Simulation summary

## amorphous In-Ga-O with In:Ga = 1:5, O atom (bonded to 2 In and 2 Ga; 3.31 Å from the defect) at an O vacancy (charge 0; the missing O was bonded to 1 In and 2 Ga; nearest metals Ga at 1.5 Å, In at 1.8 Å, Ga at 2.3 Å, Ga at 3.2 Å and Ga at 3.4 Å)
DFT-r2SCAN results
remark: such values missed their lab check; a learned potential made the glass
oxygen-17 quadrupolar coupling C_Q: 2.19 MHz
EFG asymmetry parameter η: 0.41

## a-InGaZnO (In:Ga:Zn = 1:1:2), O atom (bonded to 1 In, 1 Ga and 2 Zn; 3.94 Å from the defect) at interstitial H (charge -1; as a hydroxyl; nearest metals Zn at 2.5 Å, Zn at 2.6 Å, Ga at 2.7 Å, In at 2.9 Å and Zn at 3.0 Å)
DFT-r2SCAN results
remark: such values missed their lab check; a learned potential made the glass; metals trap two of the electrons, and in HSE06 such forms are almost never as stable as charge +1; includes a lasting rearrangement of the glass
oxygen-17 quadrupolar coupling C_Q: 3.14 MHz
EFG asymmetry parameter η: 0.57

## amorphous Ga-Zn-O with Ga:Zn = 1:2, O atom (bonded to 2 Ga and 2 Zn at 1.85 to 2.25 Å), quenched sample no. 6, free of defects
r2SCAN with semicore states results
remark: such values missed their lab check; a learned potential made the glass
oxygen-17 quadrupolar coupling C_Q: -2.59 MHz

## Ga<sub>2</sub>O<sub>3</sub> with an amorphous structure, O atom (bonded to 3 Ga; 2.59 Å from the defect) at interstitial H (charge -1; as H on metal; nearest metals Ga at 1.5 Å, Ga at 2.4 Å, Ga at 3.1 Å, Ga at 3.2 Å and Ga at 3.3 Å)
DFT-r2SCAN results
remark: such values missed their lab check; a learned potential made the glass; usually not the lowest form at this charge
oxygen-17 quadrupolar coupling C_Q: 5.44 MHz
EFG asymmetry parameter η: 0.74

## a-InGaZnO (In:Ga:Zn = 3:2:1), O atom (bonded to 1 In, 1 Ga and 1 Zn; 2.72 Å from the defect) at an O vacancy (charge 0; the missing O was bonded to 1 In, 2 Ga and 1 Zn; nearest metals In at 1.6 Å, Ga at 1.6 Å, Ga at 2.7 Å, Zn at 3.1 Å and Ga at 3.2 Å)
DFT-r2SCAN results
remark: such values missed their lab check; a learned potential made the glass; the structure isn't a minimum in HSE06
oxygen-17 quadrupolar coupling C_Q: 5.71 MHz
EFG asymmetry parameter η: 0.57

## a-InGaZnO (In:Ga:Zn = 2:3:1), O atom (bonded to 3 Ga; 3.52 Å from the defect) at an O vacancy (charge +2; the missing O was bonded to 2 In and 2 Ga; nearest metals Ga at 2.2 Å, In at 2.4 Å, In at 2.5 Å, Ga at 3.0 Å and Ga at 3.3 Å)
DFT-r2SCAN results
remark: such values missed their lab check; a learned potential made the glass
oxygen-17 quadrupolar coupling C_Q: 5.62 MHz
EFG asymmetry parameter η: 0.09

## amorphous Ga-Zn-O with Ga:Zn = 2:1, O atom (bonded to 2 Ga and 1 Zn; 3.99 Å from the defect) at interstitial H (charge -1; as H on metal; nearest metals Ga at 1.6 Å, Zn at 1.9 Å, Ga at 3.0 Å, Ga at 3.3 Å and Ga at 3.6 Å)
DFT-r2SCAN results
remark: such values missed their lab check; a learned potential made the glass; usually not the lowest form at this charge; includes a lasting rearrangement of the glass
oxygen-17 quadrupolar coupling C_Q: 5.48 MHz
EFG asymmetry parameter η: 0.48

## amorphous In-Zn-O with In:Zn = 5:1, O atom (bonded to 2 In and 1 Zn; 2.89 Å from the defect) at an O vacancy holding one H (charge -1; as H on metal; the missing O was bonded to 3 In; nearest metals In at 1.8 Å, In at 2.1 Å, In at 2.4 Å, In at 3.4 Å and In at 3.6 Å)
LAK on r2SCAN geometries results
remark: such values missed their lab check; a learned potential made the glass; it may ionize in a larger cell; metals trap two of the electrons, and in HSE06 such forms are almost never as stable as charge +1
oxygen-17 quadrupolar coupling C_Q: 4.40 MHz

## amorphous Ga-Zn-O with Ga:Zn = 5:1, O atom (bonded to 3 Ga; 2.85 Å from the defect) at an O vacancy (charge 0; the missing O was bonded to 3 Ga; nearest metals Ga at 1.5 Å, Ga at 1.7 Å, Ga at 2.9 Å, Ga at 3.0 Å and Zn at 3.5 Å)
LAK on r2SCAN geometries results
remark: such values missed their lab check; a learned potential made the glass
oxygen-17 quadrupolar coupling C_Q: 4.75 MHz

## amorphous In-Ga-O with In:Ga = 2:1, O atom (bonded to 4 In at 2.16 to 2.31 Å), quenched sample no. 3, free of defects
LAK on r2SCAN geometries results
remark: such values missed their lab check; a learned potential made the glass
oxygen-17 quadrupolar coupling C_Q: -2.42 MHz

## amorphous In-Zn-O with In:Zn = 1:2, O atom (bonded to 4 Zn; 2.72 Å from the defect) at an O vacancy with one H 2.9 Å away (charge -1; as H on metal; the missing O was bonded to 4 Zn; the metals nearest to the vacant site are Zn at 1.5 Å, Zn at 1.6 Å, Zn at 1.8 Å, Zn at 2.3 Å and Zn at 3.2 Å)
LAK on r2SCAN geometries results
remark: such values missed their lab check; a learned potential made the glass; it may ionize in a larger cell; metals trap two of the electrons, and in HSE06 such forms are almost never as stable as charge +1
oxygen-17 quadrupolar coupling C_Q: -2.29 MHz

## amorphous In-Zn-O with In:Zn = 2:1, O atom (bonded to 2 In and 2 Zn; 2.72 Å from the defect) at an O vacancy (charge +2; the missing O was bonded to 3 In; nearest metals In at 2.4 Å, In at 2.5 Å, Zn at 2.8 Å, In at 3.2 Å and In at 3.4 Å)
HSE06 on r2SCAN geometries results
remark: such values missed their lab check; a learned potential made the glass
oxygen-17 quadrupolar coupling C_Q: 4.04 MHz

## a-InGaZnO (In:Ga:Zn = 5:1:3), O atom (bonded to 3 In and 1 Zn; 3.79 Å from the defect) at interstitial H (charge -1; as H on metal; nearest metals In at 1.8 Å, In at 2.0 Å, Zn at 2.5 Å, Zn at 2.7 Å and In at 2.9 Å)
DFT-r2SCAN results
remark: such values missed their lab check; a learned potential made the glass; usually not the lowest form at this charge
oxygen-17 quadrupolar coupling C_Q: 2.47 MHz
EFG asymmetry parameter η: 0.74

## amorphous In-Zn-O with In:Zn = 1:5, O atom (bonded to 2 In and 3 Zn at 2.10 to 2.41 Å), quenched sample no. 6, free of defects
LAK on r2SCAN geometries results
remark: such values missed their lab check; a learned potential made the glass
oxygen-17 quadrupolar coupling C_Q: 1.45 MHz

## amorphous In-Ga-O with In:Ga = 1:2, O atom (bonded to 2 In and 1 Ga; 2.79 Å from the defect) at interstitial H (charge -1; as H on metal; nearest metals Ga at 1.6 Å, In at 1.9 Å, Ga at 2.9 Å, Ga at 3.3 Å and In at 3.6 Å)
HSE06 on r2SCAN geometries results
remark: such values missed their lab check; a learned potential made the glass; usually not the lowest form at this charge
oxygen-17 quadrupolar coupling C_Q: 6.36 MHz

## amorphous In-Ga-Zn oxide (In:Ga:Zn = 1:3:6), O atom (neighbours Zn at 1.97 Å (which has 4 O), Zn at 2.04 Å (4 O), In at 2.09 Å (5 O), In at 2.33 Å (6 O); 2.45 Å from the defect) at an O vacancy (charge 0; the missing O was bonded to 1 Ga and 3 Zn; nearest metals Ga at 1.4 Å, Zn at 1.7 Å, Zn at 1.8 Å, Zn at 2.5 Å and Zn at 3.5 Å)
HSE06 on r2SCAN geometries results
remark: such values missed their lab check; a learned potential made the glass
oxygen-17 quadrupolar coupling C_Q: -1.67 MHz
EFG asymmetry parameter η: 0.58